DFT results

| formula | space group | case | method | remark | result |
|---|---|---|---|---|---|
| ReV3 | Cmmm | - | LDA | - | average DOS within approximately ±0.4 eV of the Fermi level 0.872 states/eV per atom |
| BiNa2KBr6 | R3 | under biaxial strain of +1.6% in the (0001) plane | PBEsol | - | strain energy per atom 1.160 meV per atom; avg. in-plane stress (+ = tension) 0.347 GPa |
| Mg2Pd3In | R-3m | - | MS-B86bl | - | heat of formation -0.53 eV/atom |
| AlZn2AgSO3 | Cm | - | r²SCAN | - | volume 13.8 Å³ per atom |
| TlKSrO2 | C2/m | - | optB88-vdW | doubtful: it includes the strain energy of another functional's geometry | heat of formation -1.96 eV/atom |
| Au5La | F-43m | - | PET-MAD-S 1.6 (machine-learned potential) | - | min. optical phonon freq. at Γ (imag. as negative) 42.04 cm-1 |
| tetragonal Fe2B | I4/mcm | at 8 GPa | PBEsol+DMFT | - | largest paramagnetic-state d-shell local moment at long times 0.943 μB; maximum instantaneous local moment of a d shell 1.968 μB; mass enhancement m*/m 2.243 |
| MgPt2In | Cmcm | - | WC | - | calculated VBM–CBM gap 0.00 eV |